IrNi (R-3m, rhombohedral) by PBEsol → calculated energy band gap 0.00 eV
W2NbTaAs8 (Cm, monoclinic), biaxially strained by -1% in the (100) plane by r2SCAN → longest As bond length in the first coordination shell 2.996 Å, out-of-plane strain ε⊥ for the (100) orientation 0.675 %